Calculated properties

## tetragonal SrMnCl$_4$ [I4$_1$/a, #88], double counting: following, kelvin: 600
PBEsol+DMFT at 600 K results
mean lasting moment of the Mn atoms by DMFT: 4.9 μB

## monoclinic Tl$_5$O$_2$I [P2$_1$/m, #11]
r2SCAN+rVV10 results
volume: 27 Å³ per atom

## tetragonal CeIr$_4$B$_4$ [P4$_2$/n, #86]
r²SCAN results
net magnetic moment: 0.1 μB per atom

## CsAuI3 [C2/m]
HSEsol results
formation energy: -0.8 eV per atom

## orthorhombic iron(III) oxyfluoride (FeOF) [Pmn2$_1$, #31]
GGA-PBE results
volume: 12 Å³ per atom

## tetragonal Li$_2$MnSnSe$_4$ [I$\bar{4}$, #82]
r2SCAN+rVV10 results
density: 4.17 g/cm³
energy above competing phases: -4 meV/atom
cohesive energy: 3.57 eV/atom
observed: Li2MnSnSe4 (orthorhombic): density = 4.126 g/cm³ (calculated from X-ray cell)

## orthorhombic La$_3$Ti$_4$O$_{12}$ [Amm2, #38]
GGA-PBE results
net magnetic moment: 0.0 μB per atom

## EuInBS4 [Cc]
r2SCAN+U, with Eu²⁺ and U = 5 eV results
position of the lowest empty 4f level by r2SCAN+U: 10.2 eV
position of the highest filled 4f level by r2SCAN+U: -0.3 eV